[r2SCAN meta-GGA] Hf1 O8 Zr3 in Pmm2, substitutional nitrogen on the oxygen site (N_O) (site 1 of 6), dopant: N, 12.5% (remark: doubtful): highest spin magnetic moment among all atomic sites = 0.564 μB